Simulation summary

Crystal; Method; Smallest bond length between C of the adsorbate and Mo of the surface [angstrom]; Smallest bond length between H of the adsorbate and Mo of the surface [angstrom]; Largest C-H bond length inside the adsorbate [angstrom]; Longest C-C bond length in the adsorbate [angstrom]
CH2CCHCCH on the (111) surface of molybdenum; rev-vdW-DF2; 2.07; 2.13; 1.14; 1.51